Calculated properties

- amorphous oxide of In and Zn in the atomic ratio 5:1, O atom (bonded to 3 In; 3.40 Å from the defect) at an O vacancy with one H 2.8 Å away (charge -1; as H on metal; the missing O was bonded to 2 In and 1 Zn; the metals nearest to the vacant site are In at 1.8 Å, Zn at 1.9 Å, In at 2.5 Å, Zn at 2.7 Å and In at 3.6 Å): HSE06 on r2SCAN geometries (remark: such values missed their lab check; a learned potential made the glass; it may ionize in a larger cell; metals trap two of the electrons, and in HSE06 such forms are almost never as stable as charge +1; the sign means little, as η is near 1) quadrupole coupling C_Q of ¹⁷O 3.38 MHz
- amorphous Ga-Zn oxide (Ga:Zn = 1:1), O atom (bonded to 1 Ga and 2 Zn; 3.42 Å from the defect) at an O vacancy (charge +2; the missing O was bonded to 1 Ga and 3 Zn; nearest metals Ga at 2.2 Å, Zn at 2.7 Å, Zn at 2.8 Å, Zn at 2.8 Å and Zn at 3.1 Å): DFT (r2SCAN) (remark: such values missed their lab check; a learned potential made the glass; includes a lasting rearrangement of the glass) quadrupole coupling C_Q of ¹⁷O 3.65 MHz, field-gradient asymmetry η 0.55
- amorphous oxide of In and Zn in the atomic ratio 2:1, O atom (bonded to 3 In; 3.61 Å from the defect) at interstitial H (charge +1; as a hydroxyl; nearest metals Zn at 2.3 Å, In at 2.6 Å, In at 2.7 Å, In at 2.8 Å and In at 3.0 Å): LAK on r2SCAN geometries (remark: such values missed their lab check; a learned potential made the glass) quadrupole coupling C_Q of ¹⁷O 4.40 MHz
- amorphous phase of In-Ga-Zn-O with 2:3:1 cation stoichiometry, O atom (bonded to 3 Ga at 1.80 to 1.95 Å), defect-free, quenched sample 5: HSE06 on r2SCAN geometries (remark: such values missed their lab check; a learned potential made the glass) quadrupole coupling C_Q of ¹⁷O 5.17 MHz